DFT results

According to ωB97M-V//ωB97X-D3(BJ), gas-phase negative ion formation via e⁻ + SiHClBrI → SiHClBr⁻ + I (remark: not checked against measurements) has a thermochemical threshold energy at 0 K of 0.54 eV.

At the ωB97M-V//ωB97X-D3(BJ) level, the gas-phase dissociative ionization e⁻ + As(iPr)Cl2 → As(iPr)Cl⁺ + Cl + 2 e⁻ (remark: not checked against measurements) shows a thermochemical threshold energy at 0 K of 11.22 eV.

At the B2GP-PLYP-D3(BJ)//ωB97X-D3(BJ) level, gas-phase negative ion formation via e⁻ + SnF₂Br → SnF₂⁻ + Br (remark: not checked against measurements) shows a thermochemical threshold energy at 0 K of -0.03 eV.

According to CCSD(T)//ωB97X-D3(BJ), the gas-phase dissociative ionization e⁻ + AlHF → AlF⁺ + H + 2 e⁻ (remark: not checked against measurements) has a thermochemical threshold energy at 0 K of 11.04 eV.

At the CCSD(T)//ωB97X-D3(BJ) level, the gas-phase ion-pair formation e⁻ + BEtCl → BCl⁻ + C2H5⁺ + e⁻ (remark: not checked against measurements) shows a thermochemical threshold energy at 0 K of 10.69 eV.

At the PBE0-D3(BJ)//ωB97X-D3(BJ) level, the gas-phase dissociative ionization e⁻ + Co(SiH3) → Co⁺ + SiH3 + 2 e⁻ (remark: not checked against measurements) shows a thermochemical threshold energy at 0 K of 10.01 eV.

At the PBE0-D3(BJ)//ωB97X-D3(BJ) level, the gas-phase dissociative electron attachment e⁻ + InMe(OH2) → InMe⁻ + H2O (remark: not checked against measurements) shows a thermochemical threshold energy at 0 K of 0.00 eV.

According to B2GP-PLYP-D3(BJ)//ωB97X-D3(BJ), the gas-phase dissociative ionization e⁻ + LaCl2(OiPr) → LaCl(OiPr) + Cl⁺ + 2 e⁻ (remark: not checked against measurements) has a thermochemical threshold energy at 0 K of 18.11 eV.

At the r2SCAN-D4//ωB97X-D3(BJ) level, the Cl⁻ + InCl₂(CO)⁺ ion-pair channel of gas-phase InCl₃(CO) under electron impact (remark: not checked against measurements) shows a thermochemical threshold energy at 0 K of 7.90 eV.

At the r2SCAN-D4//ωB97X-D3(BJ) level, the gas-phase ion-pair formation e⁻ + SnF4(NCMe) → SnF4⁻ + MeCN⁺ + e⁻ (NCMe: acetonitrile) (remark: not checked against measurements) shows a thermochemical threshold energy at 0 K of 9.94 eV.

At the B2GP-PLYP-D3(BJ)//ωB97X-D3(BJ) level, gas-phase negative ion formation via e⁻ + NbO₂F → NbO₂⁻ + F (remark: not checked against measurements) shows a thermochemical threshold energy at 0 K of 4.43 eV.

At the r2SCAN-D4//ωB97X-D3(BJ) level, the gas-phase dissociative electron attachment e⁻ + GeOCl → GeCl + O⁻ (remark: not checked against measurements) shows a thermochemical threshold energy at 0 K of 2.80 eV.

According to B2GP-PLYP-D3(BJ)//ωB97X-D3(BJ), the gas-phase ion-pair formation e⁻ + MoCl2(OMe) → MoCl(OMe)⁺ + Cl⁻ + e⁻ (remark: not checked against measurements) has a thermochemical threshold energy at 0 K of 8.03 eV.

According to B2GP-PLYP-D3(BJ)//ωB97X-D3(BJ), the gas-phase dissociative ionization e⁻ + GaMeCl2 → GaMeCl⁺ + Cl + 2 e⁻ (remark: not checked against measurements) has a thermochemical threshold energy at 0 K of 11.30 eV.

According to B2GP-PLYP-D3(BJ)//ωB97X-D3(BJ), the gas-phase dissociative ionization e⁻ + AlMe2(AsH3) → AlMe2⁺ + AsH3 + 2 e⁻ (remark: not checked against measurements) has a thermochemical threshold energy at 0 K of 6.41 eV.

According to r2SCAN-D4//ωB97X-D3(BJ), dissociative electron attachment to gas-phase AlH(SH) yielding H⁻ and Al(SH) (remark: not checked against measurements) has a thermochemical threshold energy at 0 K of 1.35 eV.